Crystal & System & Method & Remark & Bader atomic charge of the Cu atom taking part in the reaction, at the transition state [e] & Bader atomic charge of the Hf atom taking part in the reaction, at the transition state [e] & Bader atomic charge of the N atom taking part in the reaction, at the transition state [e] \\
\hline
clean Cu(111) surface & reaction Hf(NMe2)4 → Hf(NMe2)3* + NMe2* (Hf(NMe2)4 = tetrakis(dimethylamido)hafnium) at a full inhibitor layer of thiophene (bound by thiophene → C4H3S* + ½ H2; 4.7 per nm²), less one molecule per cell,, cell footprint 1.48 nm² & r2SCAN+rVV10 & a surface atom is drawn up, over an unknown barrier; an unconfirmed saddle; the inhibitors move aside, over an unknown barrier & 0.47 & 2.36 & -1.17 \\